Computed values

## Ca$_2$Ge$_3$O$_8$ (C2/m, no. 12)
r2SCANh results
ε$_s$: 9.9

## (10$\bar{1}$0)-oriented Y$_2$Ge surface (P$\bar{6}$2m, no. 189)
r²SCAN results
workfunction: 3.03 eV